DFT results

trigonal LiSrCuF6 [P312], +0.75% uniaxial strain parallel to [1-100] / DFT (PBEsol) / largest single-site spin moment (m_max) 1.129 Bohr magnetons / strain energy 0.122 meV per atom / uniaxial tensile stress (negative in compression) 0.397 GPa